r²SCAN, Reuss's bound at 300 K gives Cs2NaErF6 in Fm-3m a bulk modulus in the Reuss approximation at T = 300 K from the r2SCAN meta-GGA of 33.1 GPa.

In the lab, AlSb (F-43m) shows a bulk modulus of 59.4 GPa (300 K). r²SCAN+rVV10, Reuss's bound at 300 K gives wurtzite aluminium antimonide a bulk modulus in the Reuss approximation at T = 300 K from the r2SCAN meta-GGA of 56.1 GPa.

r²SCAN, Reuss's bound at 300 K gives rhombohedral Ga$_{2}$CoFe$_{4}$ in R$\bar{3}$m a bulk modulus in the Reuss approximation at T = 300 K from the r2SCAN meta-GGA of 141.1 GPa.

r²SCAN, Reuss's bound at 300 K predicts that cubic FeTlLiKF$_{6}$ in F$\bar{4}$3m has a bulk modulus in the Reuss approximation at T = 300 K from the r2SCAN meta-GGA of 44.2 GPa.